formula & case & method & remark & result \\
\hline
silicon dangling bond back-bonded to three oxygen atoms near the interface of SiO2 with Si(110) & 4.3 Å into the amorphous SiO2 from interface 2, total charge 0, reaction: Si• + H2O → Si-OH + H & HISS & one path at one site in one model; an end point may not be fully relaxed; more than one step, with one saddle converged; the path dips below its start; not checked against measurements & forward energy barrier 0.34 eV \\
unsaturated bond on a Si atom bonded to three O atoms, close to the interface of SiO2 on Si0.75Ge0.25(110) strained to match Si & 4.3 Å into the amorphous SiO2 from interface 2, total charge 0, reaction: Si-Cl + H2O → Si-OH + HCl & RPBE & one path at one site in one model; an end point may not be fully relaxed; not checked against measurements & forward energy barrier 1.21 eV; activation energy of the reverse reaction 0.46 eV; E_FS − E_IS 0.75 eV \\
As DB (AsGaIn back-bonded) near Al2O3/In0.5Ga0.5As(001) with As termination & 1.3 Å into the In0.5Ga0.5As from interface 1, the upper As-terminated (001) face of In0.5Ga0.5As against Al2O3, total charge 0, reaction: among the atoms of As• + HCl, a step that breaks Al-O and Cl-H and forms As-H, Al-Cl, O-Al, O-Al, Al-O and Al-Cl & r²SCAN & one path at one site in one model; a more direct path may be much lower; may include a change elsewhere in the stack; the start is hardly a minimum; not checked against measurements & forward energy barrier 0.02 eV \\